DFT results

r²SCAN molecular dynamics run on Si0.5Ge0.5(100) with Si-bonded OH and Ge-bonded H on each dimer, placed on alternate sides of the row, recoil ejection of GeH from the surface, outward-normal kick to the whole GeH group, 2 Ge-Ge and 1 Ge-Si bonds to the surface, Ge 2.09 Å below the highest atom, 1.22 nm² cell, 0 K (remark: not checked against measurements) finished: threshold recoil energy (at which the Ge leaves as Ge) = 7.88 eV
r²SCAN molecular dynamics run on bare amorphous InGaZnO4, recoil ejection of O from the surface, T = 0 K, cell area A = 1.16 nm², outward recoil ⊥ surface, O bound to 2 substrate Ga atoms, height −0.38 Å relative to the topmost atom (remark: not checked against measurements; a learned potential made the glass) finished: threshold recoil energy = 7.05 eV, ratio of the threshold recoil energy to the frozen-atom removal energy = 1.13
r²SCAN molecular dynamics run on AlN(0001) with a 75:25 NH2/NH3 termination of the top Al atoms, recoil ejection of NH3 from the surface, COM kick to NH3 along the outward normal, 1 N-Al bond to slab, group's N at depth 0.61 Å from topmost atom, A_cell = 1.00 nm², T = 0 K (remark: not checked against measurements; may be off, as the trajectory didn't conserve energy well; the threshold for a recoil of one of its atoms alone could be quite different) finished: threshold recoil energy = 2.55 eV, ratio of the threshold recoil energy to the frozen-atom removal energy = 1.04
r²SCAN molecular dynamics run on clean Ge(100)-p(2×2) buckled-dimer surface after addition of 1.6 O atoms per nm², recoil ejection of O from the surface, T = 0 K, cell area A = 1.28 nm², outward recoil ⊥ surface, O bound to 2 substrate Ge atoms, height −0.10 Å relative to the topmost atom (remark: this method missed its lab check on differences between elements' cohesive energies) finished: threshold recoil energy = 6.96 eV, ratio of the threshold recoil energy to the frozen-atom removal energy = 1.13